First-principles data

[PBE0-D3(BJ)//ωB97X-D3(BJ)] the gas-phase dissociative ionization e⁻ + SiCpH → SiCp⁺ + H + 2 e⁻ (remark: not checked against measurements): thermodynamic threshold (T = 0 K) = 7.96 eV
[B2GP-PLYP-D3(BJ)//ωB97X-D3(BJ)] the gas-phase ion-pair formation e⁻ + ZrCl2(NEt2) → ZrCl(NEt2)⁺ (rearranged) + Cl⁻ + e⁻ (remark: not checked against measurements): thermodynamic threshold (T = 0 K) = 7.64 eV
[ωB97M-V//ωB97X-D3(BJ)] the gas-phase dissociative electron attachment e⁻ + RuF2(CO)4 → RuF(CO)4⁻ + F (remark: not checked against measurements; far from the other functionals): thermodynamic threshold (T = 0 K) = 1.50 eV
[CCSD(T)//ωB97X-D3(BJ)] gas-phase dissociative ionization e⁻ + BMe2(SMe) → BMe2⁺ + SMe + 2 e⁻ (remark: not checked against measurements): thermodynamic threshold (T = 0 K) = 10.65 eV
[ωB97M-V//ωB97X-D3(BJ)] Ga–F bond scission on electron attachment to gas-phase GaF giving Ga⁻ and neutral F (remark: not checked against measurements; an atom's spin-orbit lowering may be too small): thermodynamic threshold (T = 0 K) = 5.79 eV
[B2GP-PLYP-D3(BJ)//ωB97X-D3(BJ)] the gas-phase dissociative ionization e⁻ + Fe(CO)3(OH2) → Fe(CO)3⁺ + H2O + 2 e⁻ (remark: not checked against measurements; spin-contaminated): thermodynamic threshold (T = 0 K) = 7.62 eV
[r2SCAN-D4//ωB97X-D3(BJ)] electron-impact cracking of MoHCl4 gas to MoCl4⁺ + H + 2e⁻ (remark: not checked against measurements): thermodynamic threshold (T = 0 K) = 9.98 eV
[ωB97M-V//ωB97X-D3(BJ)] gas-phase dissociative electron attachment e⁻ + BuPO3H2 → nBu + PO(OH)2⁻, parent molecule: butylphosphonic acid (remark: not checked against measurements): thermodynamic threshold (T = 0 K) = 1.48 eV
[r2SCAN-D4//ωB97X-D3(BJ)] the gas-phase ion-pair formation e⁻ + PMe2(OSiMe3) → PMe(OSiMe3)⁺ + CH3⁻ + e⁻ (remark: not checked against measurements): thermodynamic threshold (T = 0 K) = 9.83 eV
[r2SCAN-D4//ωB97X-D3(BJ)] gas-phase dissociative ionization e⁻ + Al(nBu)Cl2 → Al(nBu)Cl + Cl⁺ + 2 e⁻ (remark: not checked against measurements): thermodynamic threshold (T = 0 K) = 18.07 eV
[CCSD(T)//ωB97X-D3(BJ)] gas-phase dissociative electron attachment e⁻ + GeMe(CF3) → GeMe⁻ + CF3 (remark: not checked against measurements): thermodynamic threshold (T = 0 K) = 2.00 eV
[PBE0-D3(BJ)//ωB97X-D3(BJ)] gas-phase dissociative electron attachment e⁻ + Hf(MeCp)2 → Hf(MeCp)⁻ + MeCp (remark: not checked against measurements; a ground state's spin is unsure): thermodynamic threshold (T = 0 K) = 4.10 eV
[ωB97M-V//ωB97X-D3(BJ)] reaction TiCl3(OCH2CF3)(g) + e⁻ → TiCl2(OCH2CF3)(g) + Cl⁻(g) (remark: not checked against measurements): thermodynamic threshold (T = 0 K) = 0.15 eV
[r2SCAN-D4//ωB97X-D3(BJ)] electron-impact cracking of PbF3 gas to PbF2⁺ + F + 2e⁻ (remark: not checked against measurements): thermodynamic threshold (T = 0 K) = 12.91 eV
[ωB97M-V//ωB97X-D3(BJ)] reaction CF3OCHF2(g) + e⁻ → CF3OCHF(g) + F⁻(g), parent molecule: difluoromethyl trifluoromethyl ether (remark: not checked against measurements): thermodynamic threshold (T = 0 K) = 1.96 eV
[ωB97M-V//ωB97X-D3(BJ)] gas-phase dissociative electron attachment e⁻ + ZrCp(OH)2 → Zr(OH)2 + Cp⁻ (remark: not checked against measurements; a ground state's spin is unsure): thermodynamic threshold (T = 0 K) = 2.88 eV
[B2GP-PLYP-D3(BJ)//ωB97X-D3(BJ)] gas-phase ion-pair formation e⁻ + HiPr-amd → iPr-amd⁺ (rearranged) + H⁻ + e⁻, parent molecule: N,N'-diisopropylacetamidine (remark: not checked against measurements): thermodynamic threshold (T = 0 K) = 8.97 eV
[PBE0-D3(BJ)//ωB97X-D3(BJ)] gas-phase dissociative electron attachment e⁻ + SiH2=NH → SiH2⁻ + NH, parent molecule: silanimine (remark: not checked against measurements): thermodynamic threshold (T = 0 K) = 3.34 eV
[PBE0-D3(BJ)//ωB97X-D3(BJ)] the gas-phase ion-pair formation e⁻ + Hmmp → CH3OCH2C(CH3)2⁺ + OH⁻ + e⁻, parent molecule: 1-methoxy-2-methyl-2-propanol (remark: not checked against measurements): thermodynamic threshold (T = 0 K) = 8.96 eV
[B2GP-PLYP-D3(BJ)//ωB97X-D3(BJ)] reaction CF3Br(g) + e⁻ → CF2Br(g) + F⁻(g) (remark: not checked against measurements): thermodynamic threshold (T = 0 K) = 1.73 eV
[PBE0-D3(BJ)//ωB97X-D3(BJ)] dissociative electron ionisation of an isolated Hf(SiCl3)Cl3 molecule giving neutral Hf(SiCl3)Cl2, Cl⁺ and 2 outgoing electrons (remark: not checked against measurements): thermodynamic threshold (T = 0 K) = 18.37 eV
[ωB97M-V//ωB97X-D3(BJ)] gas-phase ion-pair formation e⁻ + GaMe2(NEtMe) → GaMe2⁻ + NEtMe⁺ (rearranged) + e⁻ (remark: not checked against measurements): thermodynamic threshold (T = 0 K) = 7.58 eV
[B2GP-PLYP-D3(BJ)//ωB97X-D3(BJ)] In–Br bond cleavage on electron attachment to gas-phase InBr giving Br⁻ and neutral In (remark: not checked against measurements): thermodynamic threshold (T = 0 K) = 0.68 eV
[ωB97M-V//ωB97X-D3(BJ)] reaction SiCl3(OAc)(g) + e⁻ → SiCl2(OAc)(g) + Cl⁻(g) (remark: not checked against measurements): thermodynamic threshold (T = 0 K) = 1.25 eV